Simulation summary

## Sc2Ga3Si2 [C2/m, No. 12]
r2SCAN meta-GGA results
interband ε2 (0.5 eV): 35
interband ε2 (0.75 eV): 40
interband ε2 (1 eV): 44
interband ε2 (1.25 eV): 42
interband ε2 (1.5 eV): 38
interband ε2 (2 eV): 31

## CaScAu4Al2 [R-3m, No. 166]
r2SCAN meta-GGA results
plasma frequency: 5.56 eV
rms Fermi velocity: 7.77 ×10⁵ m/s
resistivity times mean free path: 13.0 ×10⁻¹⁶ Ω m²
lowest plasma frequency: 4.74 eV
highest plasma frequency: 5.93 eV
resistivity times mean free path along best axis: 11.6 ×10⁻¹⁶ Ω m²

## Ag6SbF12 [R-3, No. 148]
r2SCAN meta-GGA results
electrons per atom (filled shells, F 2p): 5.6
band centre from the Fermi level (filled shells, F 2p): -4.83 eV

## Sr2Rh4InSn3 [P-4m2]
r2SCAN meta-GGA results
width of hyperbolic range: 0.00 eV
mean interband ε2 from 800 to 2500 nm: 40